[DFT-PBEsol] PtCuAl4 (I422), neutral Cu vacancy, 24-atom cell, from the pure elements: E_f = 1.1 eV
[DFT-PBE] (100)-oriented LiFeF₄ surface (Cmmm, no. 65), slab thickness = 9.7 Å (remark: not the ground state): maximum atom-resolved spin moment = 4.027 μ_B